DFT results

Cs₄KLiGa₂F₁₂ (space group R3̄m) / HSE06 hybrid DFT / computed minimum direct band gap 8.69 eV / computed SOC-corrected band gap 8.69 eV